DFT results

According to ωB97M-V/C-PCM//B3LYP-D4, the reaction in water in which HO2⁻ retains its O–O bond while cleaving the Zr–O bond of a Zr(OH)3-OZr(OH)3 cluster used to model ZrO2 (3 further explicit waters, etchant at 1 mol/L, a path on which the metal first binds the new group) (remark: this method missed its lab check; includes the metal's uptake of water; the metal may hold too few waters; forms with a further bridge, which can be much lower, were left out) has a Gibbs energy change ΔG for forming the prereaction complex from the separated reactants at 25 °C of -100.4 kJ/mol, a Gibbs energy change at 25 °C from the separated reactants to the first intermediate (bond uncleaved, metal bearing a new group other than water) of -132.3 kJ/mol, a Gibbs free energy of the second transition state (H transfer) relative to the separated reactants at 25 °C of -129.0 kJ/mol, a Gibbs energy of the 2nd intermediate with respect to the infinitely separated reactants at 25 °C (bond retained, new group other than water coordinated to the metal) of -153.8 kJ/mol, a G_rel of TS3 (Zr–O formation + H transfer, 25 °C, zero at isolated reactants) of -123.4 kJ/mol and a ΔG of INT3 vs. separated reactants (bond intact, new ligand other than H2O on the metal, 25 °C) of -160.5 kJ/mol. At the ωB97M-V/SMD//B3LYP-D4 level, the wet-etch step in which aqueous OH⁻ breaks the Si-C bond of the SiCN cluster model Si(NH2)3-CH2SiH3 (3 further explicit waters, etchant at 1 mol/L, associative path) (remark: this method missed its lab check) shows a Gibbs energy change ΔG for forming the prereaction complex from the separated reactants at 25 °C of 27.3 kJ/mol, a G(TS1) − G(separated reactants) for Si–O formation at 25 °C of 66.6 kJ/mol, a relative Gibbs energy of the intermediate adduct (25 °C, separated reactants taken as zero) of 51.9 kJ/mol, a G_rel(TS2) at 25 °C (Si–C bond rupture and H transfer, separated reactants = 0) of 104.7 kJ/mol and a relative free energy of the product complex (PC) at 25 °C, with the sum of the isolated reactants set to zero of -77.7 kJ/mol. At the LC-ωPBE-D3(BJ)/SMD//B3LYP-D4 level, the aqueous cleavage of the Si-O bond of Si(OSiH3)2(OCH3)-OSiH3 (a cluster model of SiO2) by F⁻ (3 further explicit waters, etchant at 1 mol/L, associative path) (remark: this method missed its lab check) shows a Gibbs energy change ΔG for forming the prereaction complex from the separated reactants at 25 °C of 42.7 kJ/mol, a relative Gibbs energy of the intermediate adduct (25 °C, separated reactants taken as zero) of 32.4 kJ/mol, a ΔG‡(TS2) with respect to the separated reactants for Si–O bond scission at 25 °C of 91.6 kJ/mol and a relative free energy of the product complex (PC) at 25 °C, with the sum of the isolated reactants set to zero of 37.1 kJ/mol. At the PBE0-D3(BJ)/SMD//B3LYP-D4 level, the aqueous cleavage of the Ge-Ge bond of GeH(GeH3)F-GeH3 (a cluster model of germanium) by HF2⁻ (3 further explicit waters, etchant at 1 mol/L, associative path) (remark: this method missed its lab check) shows a Gibbs energy change ΔG for forming the prereaction complex from the separated reactants at 25 °C of 32.2 kJ/mol, a free energy of intermediate 1 (adduct) at 25 °C with respect to the separated reactants of 28.7 kJ/mol, a ΔG of the second intermediate vs. separated reactants (bond broken, new group bound to the center, 25 °C) of 131.3 kJ/mol, a ΔG(TS3, 2 H transfers) vs. separated reactants at 25 °C of 141.3 kJ/mol and a relative free energy of the product complex (PC) at 25 °C, with the sum of the isolated reactants set to zero of 23.3 kJ/mol. According to ωB97M-V/SMD//B3LYP-D4, the aqueous oxidation of the Si-Si bond of Si(OH)-Si at a corner of a ten-atom cage cut from silicon and capped with H, as on a (111) face (a cluster model of silicon) by peracetic acid (3 further explicit waters, etchant at 1 mol/L, multistep oxidation) (remark: this method missed its lab check) has a Gibbs energy change ΔG for forming the prereaction complex from the separated reactants at 25 °C of 16.7 kJ/mol, a G_rel of the 1st TS (Si–O formation with 2-fold H transfer, 25 °C, separated reactants as reference) of 73.8 kJ/mol, a relative Gibbs energy of the intermediate adduct (25 °C, separated reactants taken as zero) of 72.6 kJ/mol, a ΔG(isolated reactants → TS2) at 25 °C (Si-O forms while Si-Si and O-O break in TS2) of 88.8 kJ/mol and a relative free energy of the product complex (PC) at 25 °C, with the sum of the isolated reactants set to zero of -486.5 kJ/mol. At the ωB97M-V/SMD//B3LYP-D4 level, hydrolysis of the Si–N bond in the SiCN cluster model Si(NH2)3-NHCH3 by H2O in aqueous solution (3 further explicit waters, in pure water, associative path) (remark: this method missed its lab check) shows a Gibbs energy change ΔG for forming the prereaction complex from the separated reactants at 25 °C of 9.1 kJ/mol, a G(TS1) − G(separated reactants) for Si–O formation at 25 °C of 63.3 kJ/mol, a relative Gibbs energy of the intermediate adduct (25 °C, separated reactants taken as zero) of -11.3 kJ/mol, a ΔG‡(TS2) with respect to the separated reactants for Si–N bond scission at 25 °C of -6.2 kJ/mol and a relative free energy of the product complex (PC) at 25 °C, with the sum of the isolated reactants set to zero of -59.3 kJ/mol. At the ωB97M-V/SMD//B3LYP-D4 level, the aqueous cleavage of the Si-O bond of Si(OH)2(O⁻)-OSiH3 (a cluster model of SiO2 in an alkali) by acid hydrolysis with H3O⁺ (3 further explicit waters, etchant at 1 mol/L, associative path) (remark: this method missed its lab check) shows a Gibbs energy change ΔG for forming the prereaction complex from the separated reactants at 25 °C of -66.4 kJ/mol, a G(TS1) − G(separated reactants) for Si–O formation at 25 °C of -21.4 kJ/mol, a free energy of intermediate 1 (adduct) at 25 °C with respect to the separated reactants of -22.3 kJ/mol, a ΔG(IM2) relative to isolated reactants (adduct, T = 25 °C) of 8.9 kJ/mol and a relative free energy of the product complex (PC) at 25 °C, with the sum of the isolated reactants set to zero of -48.9 kJ/mol. At the r2SCAN-D4/SMD//B3LYP-D4 level, aqueous-phase Zn–O bond scission by HCl in the Zn(OH)(H2O)2–OZn(OH)(H2O)2 cluster model of In-, Ga-, Zn- or Sn-based oxides (IGZO, ITO, etc.) (3 further explicit waters, etchant at 1 mol/L, its parts already together, a path on which the metal first binds the new group) (remark: this method missed its lab check; includes the metal's uptake of water; the metal may hold too few waters; forms with a further bridge, which can be much lower, were left out) shows a Gibbs energy change ΔG for forming the prereaction complex from the separated reactants at 25 °C of -62.6 kJ/mol, a ΔG‡ of the first step (concerted Zn–Cl formation and Zn–O cleavage) measured from the separated reactants at 25 °C of -51.2 kJ/mol, a ΔG(INT) relative to isolated reactants (bond unbroken, new metal-bound group other than H₂O, T = 25 °C) of -88.4 kJ/mol, a Gibbs energy of the second transition state relative to the separated reactants (Zn-O forms and Zn-O breaks, 25 °C) of -45.1 kJ/mol and a relative free energy of the product complex (PC) at 25 °C, with the sum of the isolated reactants set to zero of -74.9 kJ/mol.